In the lab, GaN (hexagonal) shows a band gap of 3.4 eV (298 K, direct, approximate). When rock-salt GaN (Fm-3m) is calculated with SCAN, the computed E_gap is 1.0 eV.
When NiCr5Se8 (No. 10) (on the lattice of Cr5NiS8) is calculated with hybrid DFT (HSE06) (remark: doubtful), the magnetization M is 1.0 μB/atom.
We ran PET-OMat-S (machine-learned potential) on FeMgLiO3 (No. 44) (-1.5% uniaxial strain along [001]) and found that its strain energy is 1.415 meV/atom and its uniaxial stress (tension positive) is -3.177 GPa.
When CaZrSiGeO7 (P1) (-2.4% biaxial strain in the (001) plane, other dimensions held) is calculated with HSE06+BSE, the electron–hole binding energy of the lowest direct excitonic state is 0.999 eV, the lowest dipole-allowed exciton energy is 5.704 eV and the refractive index at 589 nm including excitonic effects is 1.917.
We ran r2SCAN+D3(BJ) on VMoS2Se2 (R3m) (-0.8% biaxial strain in the (0001) plane) and found that its volume per atom is 19 A^3/atom.
We ran DFT (r2SCAN) on Au2SnBi (Cm) and found that its minimum Au–neighbor distance d_min is 2.737 angstrom.
We ran mTASK on Cu2Ni9Fe (No. 123) and found that its magnetization M is 0.8 μB/atom.
When ordered Ba0.5Ca0.5Zn (No. 160) is calculated with DFT (PBEsol), the elastic stiffness constant C13 is 12.60 GPa, the elastic stiffness constant C33 is 22.27 GPa, the elastic stiffness constant C44 is 6.36 GPa, the Poisson's ratio (Voigt–Reuss–Hill average) is 0.300, the longitudinal sound speed in the polycrystalline material is 2.860 km/s and the transverse elastic wave velocity in the polycrystal is 1.528 km/s.
When Ar (Fm-3m) is measured, the electron mass is 0.5 m_e (solid, from Wannier series of Xe impurity, impurity exciton spectra). When fcc Ar (No. 225) is calculated with LDA+SOC (remark: doubtful: the result may owe much to the strain of another method's geometry), the conduction-band effective mass is 0.61 m_0.
We ran DFT (r2SCAN) on Cd2PbRb2Se4 (No. 12) (at 6 GPa) and found that its strong-absorption onset (α = 10 μm⁻¹) is 2.950 eV, its reflectance at 589 nm is 24.18 %, its refractive index n (λ = 589 nm) is 2.935, its extinction coefficient k at 589 nm is 0.005, its refractive index n (λ = 193 nm) is 1.910 and its extinction coefficient k at 193 nm is 1.808.
When Ni4La2P3 (No. 119) is calculated with DFT (r2SCAN) (remark: without LO-TO splitting), the highest-frequency Γ mode without LO–TO splitting is 374 cm⁻¹.
When Sn2NiPd (No. 99) (+1.5% biaxial strain in the (001) plane) is calculated with DFT (r2SCAN), the density of electronic states g(E) within roughly 0.2 eV on either side of the Fermi level is 0.375 states/eV per atom, the average Fermi velocity is 6.163 10⁵ m/s, the strain energy is 4.786 meV/atom and the mean in-plane stress σ∥ (positive = tensile) is 2.788 GPa.